Simulation summary

According to harmonic transition-state theory on rev-vdW-DF2, the reaction Ti(CH3NCH2)* → Ti* + CH3NCH2* on Si/Ti-terminated C54-TiSi2(131) (axes a < b < c) (remark: this method missed its lab check on barriers; no saddle was found on the path) has a 200 °C forward rate constant, log10(k/s⁻¹) of 5.8, a 300 °C forward rate constant, log10(k/s⁻¹) of 7.1, a 400 °C forward rate constant, log10(k/s⁻¹) of 8.1 and a log₁₀(k_−1/s⁻¹), reverse step, per site with θ = 1 for each reacting adsorbate, T = 300 °C of 11.4. At the r2SCAN level, F segregant at the Al-terminated Cu(111)/α-Al2O3(0001) coincidence interface (solute coverage 1 atom per 0.72 nm², 13:4 coincidence cell, 13.9° rotation, Al2O3 strained -4.2% and -4.2%) (remark: this method missed its lab check; an idealized interface, with no sites tried inside the Al2O3; the cell's two interfaces act on each other across the thin layer; the fracture surfaces are metastable) shows a free-surface minus interface segregation energy per solute atom (Rice-Wang, negative = embrittling), with the solute on the Cu fracture surface of -0.64 eV and a Δ(2γ_int), solute on the Cu fracture surface of -0.14 J/m^2.